DFT results

| Crystal | System | Functional | Remark | Isotropic hyperfine interaction constant of the ¹⁷O nucleus [MHz] | Oxygen-17 principal hyperfine parameter A of smallest magnitude [MHz] | Principal ¹⁷O hyperfine coupling constant of intermediate magnitude [MHz] | ¹⁷O hyperfine principal value (largest in magnitude) [MHz] |
|---|---|---|---|---|---|---|---|
| non-crystalline In–Ga–Zn oxide with [In]:[Ga]:[Zn] = 1:3:6 | O atom (neighbours Ga at 1.84 Å (which has 4 O), Zn at 1.88 Å (3 O), Zn at 1.97 Å (5 O); 2.45 Å from the defect) at interstitial H (charge 0; as H on metal; nearest metals Zn at 1.7 Å, Zn at 1.7 Å, Ga at 2.8 Å, Zn at 2.8 Å and Zn at 3.1 Å) | LAK on r2SCAN geometries | a learned potential made the glass; the structure isn't a minimum in HSE06; this form is never the stable one in HSE06 | -27.9 | -8.2 | -8.6 | -67.1 |
| low-density non-crystalline InGaZnO4 (mass density 5.53 g/cm³) | O atom (neighbours Zn at 1.97 Å (which has 4 O), In at 2.02 Å (5 O), In at 2.11 Å (5 O); H at 1.98 Å; 1.98 Å from the defect) with the most spin in its sphere at interstitial H (charge 0; as H on metal; nearest metals In at 2.1 Å, In at 2.7 Å, In at 2.8 Å, Zn at 3.0 Å and In at 3.4 Å) | r²SCAN | a learned potential made the glass; this form is never the stable one in HSE06 | -68.0 | -17.0 | -17.0 | -170 |
| amorphous InGaO_x (In/Ga = 2/1) | O atom (neighbours Ga at 1.87 Å (which has 3 O), Ga at 2.08 Å (6 O), In at 2.19 Å (5 O), In at 2.39 Å (6 O); 2.68 Å from the defect) at an O vacancy (charge +1; the missing O was bonded to 2 In and 1 Ga; nearest metals Ga at 1.8 Å, In at 2.2 Å, In at 2.6 Å, In at 3.2 Å and In at 3.4 Å) | r²SCAN | not checked against measurements; a learned potential made the glass; it may ionize in a larger cell; this form is never the stable one in HSE06 | -67.1 | -58.0 | -58.3 | -84.8 |
| non-crystalline In–Ga–Zn oxide with [In]:[Ga]:[Zn] = 4:1:1 | O atom (neighbours In at 2.11 Å (which has 5 O), In at 2.15 Å (5 O), In at 2.19 Å (6 O); 2.65 Å from the defect) at an O vacancy holding one H (charge 0; as H on metal; the missing O was bonded to 3 In and 1 Zn; nearest metals In at 1.9 Å, Ga at 1.9 Å, In at 2.5 Å, In at 3.0 Å and Zn at 3.0 Å) | LAK on r2SCAN geometries | not checked against measurements; a learned potential made the glass; the structure isn't a minimum in HSE06; it may ionize in a larger cell; this form is never the stable one in HSE06 | -37.2 | -24.1 | -24.3 | -63.1 |